{"compound": "In₁ on CH3-passivated Si(111) (one CH3 per top Si atom)", "system": "unreacted with the surface", "method": "rev-vdW-DF2", "remark": "the same calculation in r2SCAN+rVV10 missed its lab check", "binding energy relative to the free atom (positive = bound) [eV]": 0.25}
{"compound": "isolated Ti atom on TiN(111) precovered with 1 ML of NH at the next-layer N positions", "system": "including any reaction with the surface", "method": "r²SCAN+rVV10", "remark": "this method missed its lab check; it reacts with the surface, and a lower structure may well be missing; an idealized termination", "binding energy relative to the free atom (positive = bound) [eV]": 5.84}